Computed values

| Crystal | Symmetry | System | Functional | Remark | Result |
|---|---|---|---|---|---|
| V<sub>3</sub>B<sub>2</sub>(211) surface | P4/mbm | - | r²SCAN | - | γ<sub>surf</sub> 3.69 J/m² |
| GaAgSiS<sub>4</sub>(101) surface | I-4 | - | r²SCAN | may be polar | γ<sub>surf</sub> 0.61 J/m² |
| La7Mo7O30 | R-3 | - | r2SCAN+U | the magnetic order is undecided | magnetic moment per atom 0.07 μB/atom |
| AlCoScSi | Cmc2<sub>1</sub> | - | r²SCAN | - | electrical resistivity at 300 K 24.8 μΩ·cm |
| Al<sub>3</sub>Mg(10-12) surface | P3m1 | - | r²SCAN | - | γ<sub>surf</sub> 0.85 J/m² |
| Ag2HfO3 | R3c | temperature: 900, bands: hse06, carriers: electrons, doping: 19 | phonons at Γ and the response to a field (r2SCAN) | - | DC dielectric constant specified in the AMSET settings 10.9; effective polar-optical-phonon (POP) energy 57 meV |
| Sn<sub>3</sub>Li<sub>8</sub>Na<sub>4</sub>Sb | Pm-3m | - | r²SCAN | - | mass density 3.20 g/cm³; E<sub>hull</sub> (compound itself excluded from the hull) 29 meV per atom; energy of cohesion 2.25 eV per atom; DOS at the Fermi level 0.34 per eV per atom |
| N<sub>3</sub>H<sub>12</sub>RbGe<sub>4</sub>Br<sub>12</sub> | P1 | - | r2SCAN+rVV10 | - | atomic volume 20.9 Å^3/atom |
| Be<sub>3</sub>Ti<sub>2</sub>Si | R-3m | - | r²SCAN | - | calculated E<sub>gap</sub> 0.00 eV |
| Ga4Te3Se3 | P1 | - | r2SCAN+rVV10 | - | modulus of elasticity in shear 21 GPa; elastic modulus (E) 51 GPa |
| MgPt3O6 | Cmmm | temperature: 300 | r²SCAN | - | lattice thermal conductivity along the c axis at 300 K (BTE, r2SCAN) 39.55 W m-1 K-1 |
| Pt<sub>3</sub>Tl<sub>2</sub>S<sub>4</sub>(001) surface | Fddd | - | r²SCAN | - | valence band maximum below the vacuum level 4.77 eV |
| In<sub>2</sub>ClF<sub>2</sub> | I4/mmm | - | r2SCAN+rVV10 | - | atomic volume 18.2 Å^3/atom |
| hafnium monosulfide | P6<sub>3</sub>/mmc | - | r2SCAN, from the Fermi surface | - | average plasma frequency (r2SCAN) 0.99 eV |
| IrNiO<sub>4</sub> | P2/c | - | r²SCAN | - | largest atom-resolved magnetic moment 1.14 Bohr magnetons; saturation magnetisation μ_0M_s 0.16 T; abs(P(E<sub>F</sub>)) 1 % |
| bismuth oxysulphide | Pnnm | - | PBEsol, with HSE06's band energies | - | hole transport lifetime τ<sub>tr</sub> 10 fs; hole mobility along the highest-mobility axis (full matrix elements) 39 cm2/V·s; magnitude of the thermoelectric power α for hole doping of 10¹⁸ cm⁻³ within that model 540 μV K⁻¹; valence-band DOS mass m*<sub>DOS</sub> based on HSE06 band energies 2.73 m₀; weighted electron mobility μ(m*<sub>DOS</sub>/m<sub>e</sub>)^(3/2) 26 cm2/V·s; product of the hole mobility and the 3/2 power of the relative DOS effective mass 82 cm2/V·s |